DFT results

Q: What does rev-vdW-DF2 give for the band of the Si-Cl stretch of Cl bonded to Si (mixed with the motion of the slab's own bonds; the higher in wavenumber of 2 such; one mode per cell) on Cl-terminated Si(100)-(2×1) (one Cl per dimer atom) (cell covering 1.2 square nanometres)?
A: The harmonic normal-mode frequency is 567 cm⁻¹.

Task: estimate the HSE06 hybrid DFT result for w-GaN:B with B at 2.08% of cation sites (σ = 0, single SQS configuration, Ga$_{47}$BN$_{48}$) (remark: not checked against measurements).
Answer: a-axis lattice parameter 3.172 Å and c 5.157 Å

Q: What does rev-vdW-DF2 give for Al(CH$_3$)Cl$_2$(a) → Al(CH$_3$)Cl(a) + Cl(a) on the Mo(321) facet (remark: this method missed its lab check; the saddle is mainly another motion than the bond's breaking; further bonds break past the saddle)?
A: The activation energy from the adsorbed reactant is 0.01 eV and the E$_{TS}$ − E(gas-phase reactant) is -3.11 eV.

Q: What does rev-vdW-DF2//r²SCAN+rVV10 give for (1,3-cyclohexadiene)(p-cymene)ruthenium adsorbed on a full inhibitor layer of bis(dimethylamino)dimethylsilane (bound by SiMe2(NMe2)2 → SiC6H17N2* + ½ H2; 1.9 per nm²) on clean ruthenium (0001) surface (cell footprint 1.57 nm²) (remark: not checked against measurements)?
A: The adsorption energy of the intact molecule, negative when bound is -0.64 eV.

Q: What does r²SCAN+rVV10 give for the polar Pca2₁ phase of HfO$_2$ with 12.5 cat.% Cr and compensating vacancies on 3.12% of O sites (σ = 0, single SQS configuration, Hf$_{28}$Cr$_4$O$_{62}$)?
A: The average volume per cation is 32.74 Å^3, the mean anion polar displacement (fluorite reference) is 0.206 Å and the M$_{tot}$ per cell (spin only, FM start) is 12 Bohr magnetons.

Q: What does LAK on r²SCAN geometries give for an O atom (bonded to 4 In; 3.59 Å from the defect) at interstitial H (charge -1; as H on metal; nearest metals Zn at 1.7 Å, In at 1.8 Å, Zn at 2.7 Å, Zn at 2.8 Å and Zn at 2.8 Å) in amorphous indium-zinc oxide (1:1 In:Zn) (remark: such values missed their lab check; a learned potential made the glass; usually not the lowest form at this charge)?
A: The C_Q (e²qQ/h) of ¹⁷O is 2.49 MHz.

Q: What does CCSD(T)//ωB97X-D3(BJ) give for the electron-attachment-induced fragmentation of vapor-phase BrF$_5$ into BrF$_4$⁻ and neutral F (remark: not checked against measurements)?
A: The reaction threshold energy from thermochemistry at 0 K is -2.87 eV.

Q: What does r²SCAN on HSE06 geometries give for Mn$_{\mathrm{Hf}}$ in baddeleyite-type HfO$_2$ (charge -2, spin 5/2, about C1 symmetry, nucleus: O with 2 Hf at 1.96 to 2.05 Å and 1 Mn at 2.09 Å, 2.09 Å from the atom with the most spin) (remark: in a test radical the isotropic part was over 25% off the all-electron value)?
A: The isotropic ¹⁷O hyperfine constant A$_{iso}$ is -9.34 MHz and the ¹⁷O axial hyperfine parameter b with A∥ = a + 2b is -1.32 MHz.

Task: estimate the HISS result for V_O in a-Ga-Zn-O (Ga:Zn = 2:1) (Fermi energy at E$_C$, chemical potential set by ½O$_2$) (remark: a learned potential made the glass; not checked against measurements).
Answer: standard deviation across samples of the minimum formation energy over all sites, charge +2 0.40 eV and standard deviation across samples of the minimum formation energy over all sites, charge 0 0.17 eV

Task: estimate the ωB97M-V/SMD//B3LYP-D4 result for the second intermediate in the aqueous cleavage of the Al-O bond of Al(OH)2(H2O)-OSi(OH)3 (a cluster model of a silicate of Al) by H3PO4 (3 further explicit waters, etchant at 1 mol/L, a path on which the metal first binds the new group; at this point: with the bond whole and a new group other than water on the metal).
Answer: Al-O WBO (bond to leaving group) 0.56, partial charge on the central Al from IAO population analysis 1.49 e and IAO charge q(O) of the leaving atom -1.07 e

Task: estimate the r²SCAN+rVV10 result for Si(CH3)3Cl/GaN(10$\bar{1}$0) (clean surface) (undissociated, 1.01 molecules/nm²) (remark: at best metastable, as a reacted form is lower in r2SCAN+rVV10).
Answer: closest bonding distance of adsorbate Cl to surface Ga 2.52 Å, largest-magnitude change in Si-Cl bond length on adsorption (signed) 0.074 Å and largest-magnitude change in Si-C bond length on adsorption (signed) -0.012 Å

Q: What does DFT (PBEsol) give for the band of the bend of PH bonded to two In and P (the lower in wavenumber of 2 such; 4 modes per cell) on InP(100)-(2×2), ending in P dimers with one H each (1.4 nm² cell) (remark: not checked against measurements)?
A: The out-of-plane IR intensity per cell is 0.1 km/mol.

Task: estimate the r²SCAN+rVV10 result for SiMeCl3 adsorbed on a free monolayer of MoS2 (coverage 0.72 per nm², intact).
Answer: adsorbate net charge from Bader analysis 0.00 e and vacuum energy level shift on adsorption 0.08 eV

Q: What does optB88-vdW//rev-vdW-DF2 give for Al(C$_2$H$_5$)F* → Al(C$_2$H$_5$)* + F* on Al/Ni-terminated NiAl(110) (remark: this method puts whole depositions too far uphill)?
A: The ΔE of reaction with adsorbates at infinite separation is 0.80 eV.

Task: estimate the B3LYP-D4/C-PCM result for the second transition state in the aqueous cleavage of the Si-O bond of Si(CH3)3-OSiH3 (a cluster model of a low-k organosilicate) by acetic acid (3 further explicit waters, etchant at 1 mol/L, associative path; at this point: Si-O breaks and H transfer).
Answer: d(Si–O) for the bond to the leaving group 1.969 Å and magnitude of the imaginary frequency ν‡ 208 cm⁻¹

Q: What does transition-state theory on optB88-vdW//r²SCAN+rVV10 (no better than guessing on published processes) give for the initial uptake of HfCl4 after the inhibitor butylamine (100 Pa; a full layer wherever it stays) on bare ruthenium(0001) versus amorphous HfO$_2$, OH coverage 6.7 nm⁻² (precursor gas at 10 Pa) (remark: r2SCAN+rVV10 missed its lab check on sticking probabilities; first steps on ideal surfaces, not a film's selectivity; one patch of a glass that a learned potential made; this approach missed its lab check on selectivity; uptake on Ru(0001) may be too high)?
A: The log10(R_Ru(0001)/R_HfO$_2$) for uptake at 150 °C is 0.0.

Task: estimate the PBE0-D3(BJ)//ωB97X-D3(BJ) result for gaseous CF3OCHF2 (name: difluoromethyl trifluoromethyl ether) (remark: not checked against measurements).
Answer: adiabatic electron affinity (AEA) with the anion as a loose complex of fragments 0.52 eV and vertical detachment energy (VDE) of the anion as a loosely bound fragment complex 5.01 eV

Q: What does PBEsol ΔSCF on r²SCAN+rVV10 geometries give for a surface Ti atom (bonded to 5 N, and to C of the adsorbate; 0.1 Å below the adsorbate-free surface's top heavy atom; one of 2 alike) beside intact adsorbed CoCp(CO)2 on bare TiN(100) (coverage 0.86 per nm²) (remark: its lab check passed, but had no case like this; partly dissociated, with a bond stretched by over 18%; its calibration, in a metal, may not carry over)?
A: The Fermi-referenced Ti 2p3/2 XPS binding energy calibrated to a single measured peak is 454.83 eV.

Task: estimate the binary-encounter-Bethe (BEB) theory on Hartree-Fock orbitals with an ωB97M-V threshold result for gaseous Al(OiPr)2 (name: diisopropoxoaluminium) (remark: not checked against measurements).
Answer: Maxwellian-averaged ionization rate coefficient at an electron temperature of 2 eV 5.7e-16 m³/s, Maxwellian-averaged ionization rate coefficient at an electron temperature of 3 eV 4e-15 m³/s, Maxwellian-averaged ionization rate coefficient at an electron temperature of 5 eV 2.5e-14 m³/s and Maxwellian-averaged ionization rate coefficient at an electron temperature of 10 eV 1.4e-13 m³/s

Task: estimate the PBE0-D3(BJ)/SMD//B3LYP-D4 with no outer waters result for the aqueous conversion of [Fe(H2NSO3)(H2O)5]²⁺ (octahedral, sextet, ligand bound by 1 sulfuryl O) to [Fe(H2NSO3)(H2O)5]²⁺ (octahedral, sextet, ligand bound by 1 amide N) (ligand, in any protonation state: sulfamate) (remark: not checked against measurements).
Answer: standard Gibbs energy change (ΔG°, 25 °C) 20.1 kJ/mol

Q: What does HSE06 ΔSCF on r²SCAN+rVV10 geometries give for a Hf atom (bonded to 4 F, and to O of the surface) of intact adsorbed HfF4 on α-cristobalite SiO2(101) with 2.4 OSiMe3 and 2.4 OH per nm² (coverage 0.61 per nm²) (remark: its lab check passed, but had no case like this; one of several forms of this termination; its calibration, in a metal, may not carry over; less sure for a transition metal in a compound)?
A: The hafnium 4f7/2 ionisation energy referred to the adsorbate-free surface's vacuum level after calibration against a single measured line is 23.10 eV.

Q: What does transition-state theory with Eckart tunneling on CCSD(T)//ωB97X-D3(BJ) give for the gas-phase ligand-exchange reaction Ti(CH$_3$)Cl$_3$ + Si$_2$H$_6$ → TiHCl$_3$ + CH$_3$SiH$_2$SiH$_3$ (remark: not checked against measurements; its basis overbinds saddles with such heavy atoms, so the barrier is probably too low)?
A: The log10 k at 100 °C (high-pressure limit, k in cm³ molecule⁻¹ s⁻¹) is -31.4, the log10 k at 200 °C (high-pressure limit, k in cm³ molecule⁻¹ s⁻¹) is -28.0, the log10 k at 300 °C (high-pressure limit, k in cm³ molecule⁻¹ s⁻¹) is -25.8 and the log10 k at 400 °C (high-pressure limit, k in cm³ molecule⁻¹ s⁻¹) is -24.2.

Q: What does PW6B95-D3(BJ)//ωB97X-D3(BJ) give for the gas-phase protolysis Al(CH3)3 + CH3OH → Al(CH3O)(CH3)2 + CH4?
A: The reaction enthalpy ΔH$_r$ (298 K) is -147.9 kJ/mol.

Q: What does DFT-LDA give for Zr-substituted perovskite SrTiO$_3$ (1 Zr on Ti sites per 4 formula units) (pseudomorphic (001) layer, equibiaxial strain -2%, crystal symmetry P4) (remark: not checked against measurements; for one orientation of the dopants)?
A: The energy of the strained cell relative to the stress-free cell is 20.7 meV per formula unit and the average biaxial stress (+ tensile, − compressive) is -4.4 GPa.